a freestanding (111)-oriented monoclinic ZrO2 (P21/c) thin film with a thickness of 5 cation layers (with 3 HCl taken up on each face per 49 Å² cell) was studied in r2SCAN+rVV10 (remark: not checked against measurements), where its tensile (+) or compressive (−) surface stress along the cell's 7.33 Å axis equals 0.07 N/m, its surface stress τ transverse to the 7.33 Å unit-cell edge (τ > 0 tensile) equals 1.12 N/m and its magnitude of the shear component of the surface stress along the 7.33 Å axis equals 0.76 N/m.